Simulation summary

| Formula | Space group | System | Functional | Remark | Result |
|---|---|---|---|---|---|
| 6H-rubidium magnesium hydride | - | electron transport | HSE06+SOC | - | thermopower at 600 K for a doping level of 1e+18 cm⁻³ -461 μV/K; thermopower at 600 K for a doping level of 1e+19 cm⁻³ -267 μV/K; thermopower at 600 K for a doping level of 1e+20 cm⁻³ -101 μV/K |
| cubic Rb2KHoF6 | - | positive charge carriers (holes) | hybrid DFT (HSE06) | The holes are so heavy that they may hop rather than move in bands, which the calculation assumes | thermopower at 600 K for a doping level of 1e+18 cm⁻³ 939 μV/K; thermopower at 600 K for a doping level of 1e+19 cm⁻³ 740 μV/K; thermopower at 600 K for a doping level of 1e+20 cm⁻³ 542 μV/K; thermopower at 600 K for a doping level of 1e+21 cm⁻³ 343 μV/K |
| Mg4Te3Se | P-4m2 | holes | HSE06+SOC | - | thermopower at 600 K for a doping level of 1e+18 cm⁻³ 634 μV/K; thermopower at 600 K for a doping level of 1e+19 cm⁻³ 437 μV/K; thermopower at 600 K for a doping level of 1e+20 cm⁻³ 253 μV/K; thermopower at 600 K for a doping level of 1e+21 cm⁻³ 108 μV/K |
| IGZO | R3m, rhombohedral | electron transport | r²SCAN+SOC | - | thermopower at 600 K for a doping level of 1e+18 cm⁻³ -395 μV/K; thermopower at 600 K for a doping level of 1e+19 cm⁻³ -206 μV/K; thermopower at 600 K for a doping level of 1e+20 cm⁻³ -67 μV/K |
| BaV2O6 | P-31m | electrons | r²SCAN+SOC | - | thermopower at 600 K for a doping level of 1e+18 cm⁻³ -750 μV/K; thermopower at 600 K for a doping level of 1e+19 cm⁻³ -551 μV/K; thermopower at 600 K for a doping level of 1e+20 cm⁻³ -353 μV/K; thermopower at 600 K for a doping level of 1e+21 cm⁻³ -157 μV/K |
| Cu3SbS3 | P2_12_12_1, orthorhombic | electron transport | HSE06+SOC | - | thermopower at 600 K for a doping level of 1e+18 cm⁻³ -677 μV/K; thermopower at 600 K for a doping level of 1e+19 cm⁻³ -479 μV/K; thermopower at 600 K for a doping level of 1e+20 cm⁻³ -282 μV/K; thermopower at 600 K for a doping level of 1e+21 cm⁻³ -104 μV/K |
| Cu2ZnSiTeSe3 | Cm, monoclinic | positive charge carriers (holes) | HSE06+SOC | - | thermopower at 600 K for a doping level of 1e+18 cm⁻³ 572 μV/K; thermopower at 600 K for a doping level of 1e+19 cm⁻³ 378 μV/K; thermopower at 600 K for a doping level of 1e+20 cm⁻³ 211 μV/K; thermopower at 600 K for a doping level of 1e+21 cm⁻³ 110 μV/K |
| SrBiSbO6 | P-31c, trigonal | positive charge carriers (holes) | r²SCAN+SOC | The holes are so heavy that they may hop rather than move in bands, which the calculation assumes | thermopower at 600 K for a doping level of 1e+18 cm⁻³ 820 μV/K; thermopower at 600 K for a doping level of 1e+19 cm⁻³ 621 μV/K; thermopower at 600 K for a doping level of 1e+20 cm⁻³ 423 μV/K; thermopower at 600 K for a doping level of 1e+21 cm⁻³ 228 μV/K |
| strontium platinum titanium oxide Sr4PtTi3O12 | P4/m, tetragonal | electron transport | HSE06+SOC | - | thermopower at 600 K for a doping level of 1e+18 cm⁻³ -557 μV/K; thermopower at 600 K for a doping level of 1e+19 cm⁻³ -360 μV/K; thermopower at 600 K for a doping level of 1e+20 cm⁻³ -171 μV/K; thermopower at 600 K for a doping level of 1e+21 cm⁻³ -71 μV/K |
| In3SbS6 | P2_1/m, monoclinic | electron transport | r²SCAN+SOC | - | thermopower at 600 K for a doping level of 1e+18 cm⁻³ -649 μV/K; thermopower at 600 K for a doping level of 1e+19 cm⁻³ -451 μV/K; thermopower at 600 K for a doping level of 1e+20 cm⁻³ -257 μV/K; thermopower at 600 K for a doping level of 1e+21 cm⁻³ -98 μV/K |
| barium yttrium gold selenide BaYAuSe3 | Cmcm, orthorhombic | electron transport | r²SCAN+SOC | - | thermopower at 600 K for a doping level of 1e+18 cm⁻³ -606 μV/K; thermopower at 600 K for a doping level of 1e+19 cm⁻³ -409 μV/K; thermopower at 600 K for a doping level of 1e+20 cm⁻³ -219 μV/K; thermopower at 600 K for a doping level of 1e+21 cm⁻³ -70 μV/K |
| Cs2Hg3Ge2S8 | P-1, triclinic | positive charge carriers (holes) | r²SCAN+SOC | - | thermopower at 600 K for a doping level of 1e+18 cm⁻³ 719 μV/K; thermopower at 600 K for a doping level of 1e+19 cm⁻³ 520 μV/K; thermopower at 600 K for a doping level of 1e+20 cm⁻³ 324 μV/K; thermopower at 600 K for a doping level of 1e+21 cm⁻³ 138 μV/K |
| KH4C2PO6 | P2_1, monoclinic | positive charge carriers (holes) | HSE06+SOC | The holes are so heavy that they may hop rather than move in bands, which the calculation assumes | thermopower at 600 K for a doping level of 1e+18 cm⁻³ 803 μV/K; thermopower at 600 K for a doping level of 1e+19 cm⁻³ 605 μV/K; thermopower at 600 K for a doping level of 1e+20 cm⁻³ 406 μV/K; thermopower at 600 K for a doping level of 1e+21 cm⁻³ 206 μV/K |
| Ag2HgGeTe2Se2 | C2, monoclinic | positive charge carriers (holes) | HSE06+SOC | - | thermopower at 600 K for a doping level of 1e+18 cm⁻³ 483 μV/K; thermopower at 600 K for a doping level of 1e+19 cm⁻³ 351 μV/K; thermopower at 600 K for a doping level of 1e+20 cm⁻³ 190 μV/K; thermopower at 600 K for a doping level of 1e+21 cm⁻³ 93 μV/K |
| calcium tungsten nitride Ca3W2N6 | I4/mmm, tetragonal | electron transport | r²SCAN+SOC | The undoped crystal's own electrons and holes change the coefficient by 10 μV/K or more up to 10²⁰ per cm³ at 300 K, up to 10²¹ at 600 K and up to 10²¹ at 900 K, and the second set's often at heavier doping and lower temperature too. Those values, of which some even have their sign reversed, hang on the overlap, and on giving electrons and holes the same relaxation time. r2SCAN can close a real gap. HSE06 gives these bands no gap | thermopower at 600 K for a doping level of 1e+18 cm⁻³ 5 μV/K; thermopower at 600 K for a doping level of 1e+19 cm⁻³ 5 μV/K; thermopower at 600 K for a doping level of 1e+20 cm⁻³ 4 μV/K; thermopower at 600 K for a doping level of 1e+21 cm⁻³ -5 μV/K |
| LaYS2F2 | P4mm | holes | r²SCAN+SOC | - | thermopower at 600 K for a doping level of 1e+18 cm⁻³ 716 μV/K; thermopower at 600 K for a doping level of 1e+19 cm⁻³ 518 μV/K; thermopower at 600 K for a doping level of 1e+20 cm⁻³ 324 μV/K; thermopower at 600 K for a doping level of 1e+21 cm⁻³ 152 μV/K |